[rev-vdW-DF2 on r2SCAN+rVV10 geometries] borophosphosilicate glass with three B and two P to 14 Si (modelled as Si28B6P4O75), reaction P=O + H2O → P(OH)-OH of one molecule with one P=O bond, at one 1.46 Å bond picked for a low product, with the attacked P bonded to 4 O, and the double bond's O to 1 P (remark: the same calculation in r2SCAN+rVV10 missed its lab check on reaction energies; the glass is a bond-switching model; other bonds change too): product-state energy with the free molecule plus empty glass as the zero of energy (negative = more stable) = -0.84 eV
[B2GP-PLYP-D3(BJ)//ωB97X-D3(BJ)] RhF + O channel of gas-phase RhOF dissociation (remark: not checked against measurements): ΔE_diss(0 K) = 4.33 eV